- C₂Nb₃P₂Zr [P3m1, #156], in the unit cell of TiNb₃C₂P₂: HSE06 hybrid DFT average DOS within approximately ±0.2 eV of the Fermi level 0.202 states/eV per atom